Calculated properties

[HSE06] Mg2Cd3S4Se in Imm2, -0.75% equibiaxial strain in (001): calculated smallest direct gap = 2.641 eV
[HSE06] rhombohedral perovskite KNbO3, +4.5% [11-20] uniaxial strain: calculated smallest direct gap = 4.749 eV